Computed values

Sr4SnO6 (space group R-3c), (02-21)-oriented surface, O-terminated, with Sr2O (out of Sr2O2) and O beneath, from the bulk band edges by HSE06 => ionization energy 5.46 eV
antarcticite (CaCl2·6H2O), (10-11)-oriented surface, H-terminated, with HO (out of HO2), H, H, O and H beneath, from the bulk band edges by r2SCAN+rVV10 => ionization energy 6.87 eV
delafossite AgRhO2 (space group R-3m), (0001)-oriented surface, O-terminated, with Rh beneath, from the bulk band edges by r²SCAN => ionization energy 7.34 eV
LaY15O24 (space group C2), (001)-oriented surface, YO3-terminated, with 2 Y beneath, from the bulk band edges by HSE06 => ionization energy 5.90 eV
Sr6CaSn(BO3)6 (space group R-3), (31-42)-oriented surface, terminated by Sr (out of Sr3B3O5), with O, a half layer of O, a half layer of O, Sr2B3O5 (out of Sr3B3O5) and O beneath, from the bulk band edges by r²SCAN => ionization energy 5.64 eV
ZrO2 (space group P42/nmc), (100) surface, ending in half a plane of ZrO2 over ZrO2, from the bulk band edges by HSE06 => ionization energy 7.27 eV
Al2SnS4 (space group Cccm), (011) surface, ending in 2 S over Al, from the bulk band edges by HSE06 => ionization energy 6.62 eV
Ag2Zr(SeO3)2F2 (space group Cmce), (021) surface, ending in half a plane of Ag2Se4 over O, from the bulk band edges by r²SCAN => ionization energy 5.85 eV
MnGe(BO3)2 (space group R-3), (10-14)-oriented surface, O-terminated, with O and B beneath, from the bulk band edges by HSE06 => ionization energy 7.82 eV
Bi12TiO20 (space group I23), (310)-oriented surface, terminated by Bi (out of Bi2O3), with a half layer of O, 3 O, a half layer of O, O, BiO3 (out of Bi2O3) and Bi2O beneath, from the bulk band edges by r²SCAN => ionization energy 5.31 eV
geikielite (MgTiO3), (0001)-oriented surface, Mg-terminated, with 3 O beneath, from the bulk band edges by r²SCAN => ionization energy 6.06 eV
Sr2CuFeO3S (space group P4/nmm), (101)-oriented surface, O-terminated, with Fe beneath, from the bulk band edges by r²SCAN => ionization energy 3.92 eV
Nb2RuPtSn2 (space group I-42d), (101)-oriented surface, terminated by a half layer of NbSn, with Pt, NbSn and Ru beneath, from the bulk band edges by HSE06 => ionization energy 4.74 eV
SbO(AsO4) (space group P212121), (001) surface, ending in 2 O over Sb, from the bulk band edges by r²SCAN => ionization energy 9.79 eV
NaLi3BaB6O12 (space group R-3), (01-12)-oriented surface, O-terminated, with B beneath, from the bulk band edges by r²SCAN => ionization energy 5.97 eV
TiV2O4 (space group Fd-3m), (100) surface, ending in Ti over V2O4, from the bulk band edges by r2SCAN+U => ionization energy 3.52 eV
InRhO3 (space group Pnma), (100)-oriented surface, terminated by 2 O, with InO beneath, from the bulk band edges by r²SCAN => ionization energy 5.01 eV
K6Pb2O5 (space group P-1), (203)-oriented surface, PbO-terminated, with K12Pb2O8 beneath, from the bulk band edges by r²SCAN => ionization energy 3.26 eV
GdLuO3 (space group Pnma), (001)-oriented surface, terminated by 2 O, with O beneath, from the bulk band edges by HSE06 => ionization energy 6.42 eV
Nb2SiSe4 (space group P21/c), (001)-oriented surface, terminated by 2 Se, with Nb2Si beneath, from the bulk band edges by HSE06 => ionization energy 4.87 eV
Sr3MoO6 (space group P21/c), (010)-oriented surface, O-terminated, with O and SrO beneath, from the bulk band edges by r²SCAN => ionization energy 5.98 eV
Na2Ni(SeO4)2·2H2O (space group P-1), (01-1)-oriented surface, Na-terminated, with H beneath, from the bulk band edges by r2SCAN+U => ionization energy 6.43 eV
BaGa4O7 (space group P63/m), (10-10)-oriented surface, BaGa2O4-terminated, with Ga4O6 beneath, from the bulk band edges by HSE06 => ionization energy 7.34 eV
Gd2V2O7 (space group C2), (001) surface, ending in V over O, from the bulk band edges by r2SCAN+U => ionization energy 4.27 eV
monoclinic AgO, (001)-oriented surface, O-terminated, with 2 Ag beneath, from the bulk band edges by r²SCAN => ionization energy 5.89 eV
GaRhO3 (space group R-3), (0001)-oriented surface, Ga-terminated, with 3 O beneath, from the bulk band edges by HSE06 => ionization energy 6.80 eV
CdZnGe2As4 (space group I-4), (001)-oriented surface, terminated by a half layer of CdGe, with 2 As beneath, from the bulk band edges by r²SCAN => ionization energy 4.46 eV
MgHgCd2Se4 (space group I-42m), (110) surface, ending in Cd2Se2 over MgHgSe2, from the bulk band edges by HSE06 => ionization energy 6.32 eV
antifluorite Mg2Ge (space group Fm-3m), (110)-oriented surface, Mg2Ge-terminated, with Mg2Ge beneath, from the bulk band edges by r²SCAN => ionization energy 4.03 eV
C10H12FeN6O2PdS4 (space group P-1), (10-1)-oriented surface, H-terminated, with CN (out of CHN), N, 2 H, a half layer of C, 2 C, a half layer of H, H, C, N, CH (out of CHN) and HS beneath, from the bulk band edges by r2SCAN+rVV10 => ionization energy 5.36 eV
Zr3SnO8 (space group I-42m), (112)-oriented surface, O-terminated, with O and 2 O beneath, from the bulk band edges by HSE06 => ionization energy 8.20 eV
AlWO4 (space group C2/m), (20-1)-oriented surface, O-terminated, with O and Al beneath, from the bulk band edges by HSE06 => ionization energy 7.68 eV